Simulation summary

diamond cubic Si in Fd-3m, N on Si's site, charge 0, spin 1/2, about C3v symmetry, nucleus: Si with 3 Si at 2.32 Å, with the most spin
functional: HSE06 hybrid DFT
remark: the isotropic part lacks core polarization
²⁹Si isotropic hyperfine coupling constant: -227 MHz
²⁹Si dipolar hyperfine coupling T (A∥ = a_iso + 2T): -60.6 MHz

4H-SiC, pair made of C-site O and C-site O, 4H polytype, charge -1, spin 1/2, on the hexagonal site of C and the hexagonal site of C, about C1 symmetry, nucleus: Si with 3 C at 1.90 to 1.95 Å, 2.98 Å from the atom with the most spin
functional: DD-PBE0 on HSE06 geometries
remark: the isotropic part lacks core polarization
²⁹Si isotropic hyperfine coupling constant: -146 MHz
²⁹Si dipolar hyperfine coupling T (A∥ = a_iso + 2T): -12.2 MHz